Simulation summary

| compound | symmetry | method | result |
|---|---|---|---|
| Pb4Ge7C5 | Pm, monoclinic | DFT-r2SCAN | ρ_calc 7.284 g cm⁻³; mean nearest-neighbour (NN) spacing 2.084 Å; cell length a 5.434 Å; lattice parameter b 3.233 Å; unit-cell parameter c 18.14 Å; conventional-cell β 90.16 deg |
| copper aluminum disulfide | R3m, rhombohedral | RPA@r2SCAN | formation energy from the elements -1.00 eV/atom |